We ran PBEsol on rescaled r2SCAN geometries on a pair of substitutional aluminum (replacing copper) and interstitial nitrogen atoms in copper (Cu) [#225] (cell with 108 lattice sites, defect–defect distance 3.23 Å, 3 bridging host atoms, N 6-fold coordinated to Cu) (remark: not checked against measurements) and found that its E_b (positive if bound) is -0.055 eV. When one Li atom on free-standing 1L 1H-MoS2 with a 21.8°-misoriented 5-7 tilt boundary with Mo-Mo bonds is calculated with RPBE on r2SCAN+rVV10 geometries (remark: the same calculation in r2SCAN+rVV10 missed its lab check), the adsorption energy at the most stable site, relative to the isolated atom (positive = bound) is 2.85 eV, the relative energy of the permeation transition state (reference: isolated atom) is -0.91 eV, the ΔE at the most stable site, relative to an adatom on the defect-free sheet is -1.44 eV and the energy at the top of the pass-through path measured from the adatom state on the pristine monolayer is 0.50 eV. When an isolated Zr atom on suspended single-layer h-BN with a V_B defect whose 3 nearest-neighbour atoms are replaced by O is calculated with rev-vdW-DF2 on r2SCAN+rVV10 geometries (remark: the same calculation in r2SCAN+rVV10 missed its lab check), the adsorption energy at the most stable site, relative to the isolated atom (positive = bound) is 2.23 eV and the ΔE at the most stable site, relative to an adatom on the defect-free sheet is -1.14 eV. We ran r2SCAN+rVV10 on a single Ag adatom on suspended graphene with one C vacancy, biaxially stretched by 6% (remark: this method missed its lab check) and found that its adsorption energy at the most stable site, relative to the isolated atom (positive = bound) is 3.14 eV, its relative energy of the permeation transition state (reference: isolated atom) is -1.94 eV, its most favorable site energy measured from bulk silver is 0.02 eV, its relative energy of the pass-through transition state (zero: Ag atom in its bulk) is 1.23 eV, its ΔE at the most stable site, relative to an adatom on the defect-free sheet is -2.78 eV and its energy at the top of the pass-through path measured from the adatom state on the pristine monolayer is -1.58 eV. We ran HSE06+rVV10 on r2SCAN+rVV10 geometries on one Au atom on suspended single-layer 1H-MoSe2 with a vacancy cluster of one Mo plus three nearest-neighbour Se atoms, cut from the top face (remark: the same calculation in r2SCAN+rVV10 missed its lab check) and found that its adsorption energy at the most stable site, relative to the isolated atom (positive = bound) is 3.62 eV, its relative energy of the permeation transition state (reference: isolated atom) is -3.15 eV, its ΔE at the most stable site, relative to an adatom on the defect-free sheet is -2.74 eV and its energy at the top of the pass-through path measured from the adatom state on the pristine monolayer is -2.27 eV. We ran RPBE on r2SCAN+rVV10 geometries on single tin adatom on suspended monolayer WSe2 (1H polytype) without defects (remark: the same calculation in r2SCAN+rVV10 missed its lab check) and found that its adsorption energy at the most stable site, relative to the isolated atom (positive = bound) is 0.46 eV and its relative energy of the permeation transition state (reference: isolated atom) is 4.91 eV. When one Nb atom on free-standing monolayer h-BN with a four-atom hole (one N and its three neighbours) is calculated with HSE06+rVV10 on r2SCAN+rVV10 geometries (remark: the same calculation in r2SCAN+rVV10 missed its lab check), the adsorption energy at the most stable site, relative to the isolated atom (positive = bound) is 12.79 eV and the ΔE at the most stable site, relative to an adatom on the defect-free sheet is -11.87 eV. We ran rev-vdW-DF2 on r2SCAN+rVV10 geometries on one Nb atom on free-standing 1L 1H-MoS2 with a 21.8°-misoriented 5-7 tilt boundary with Mo-Mo bonds (remark: the same calculation in r2SCAN+rVV10 missed its lab check) and found that its adsorption energy at the most stable site, relative to the isolated atom (positive = bound) is 6.93 eV, its relative energy of the permeation transition state (reference: isolated atom) is -5.86 eV, its ΔE at the most stable site, relative to an adatom on the defect-free sheet is -3.96 eV and its energy at the top of the pass-through path measured from the adatom state on the pristine monolayer is -2.89 eV. We ran r2SCAN+rVV10 on single Pt atom on freestanding monolayer h-BN with a divacancy (remark: this method missed its lab check) and found that its adsorption energy at the most stable site, relative to the isolated atom (positive = bound) is 8.55 eV, its relative energy of the permeation transition state (reference: isolated atom) is -8.15 eV, its most favorable site energy measured from bulk platinum is -2.44 eV, its relative energy of the pass-through transition state (zero: Pt atom in its bulk) is -2.04 eV, its ΔE at the most stable site, relative to an adatom on the defect-free sheet is -6.85 eV and its energy at the top of the pass-through path measured from the adatom state on the pristine monolayer is -6.45 eV. When one scandium atom on an unsupported GaS monolayer with one sulfur vacancy on the upper side is calculated with RPBE on r2SCAN+rVV10 geometries (remark: the same calculation in r2SCAN+rVV10 missed its lab check), the adsorption energy at the most stable site, relative to the isolated atom (positive = bound) is 3.71 eV, the relative energy of the permeation transition state (reference: isolated atom) is -1.52 eV, the ΔE at the most stable site, relative to an adatom on the defect-free sheet is -2.91 eV and the energy at the top of the pass-through path measured from the adatom state on the pristine monolayer is -0.73 eV. We ran rev-vdW-DF2 on one V atom on free-standing monolayer 1H-TaS2 with one Ta vacancy (remark: the same calculation in r2SCAN+rVV10 missed its lab check) and found that its adsorption energy at the most stable site, relative to the isolated atom (positive = bound) is 10.44 eV, its most favorable site energy measured from bulk vanadium is -4.87 eV and its ΔE at the most stable site, relative to an adatom on the defect-free sheet is -4.97 eV. When an isolated Mn atom on unsupported graphene with a 21.8° tilt GB made up of five- and seven-membered rings is calculated with RPBE on r2SCAN+rVV10 geometries (remark: the same calculation in r2SCAN+rVV10 missed its lab check), the adsorption energy at the most stable site, relative to the isolated atom (positive = bound) is 0.30 eV, the relative energy of the permeation transition state (reference: isolated atom) is 4.09 eV, the ΔE at the most stable site, relative to an adatom on the defect-free sheet is -0.54 eV and the energy at the top of the pass-through path measured from the adatom state on the pristine monolayer is 3.85 eV.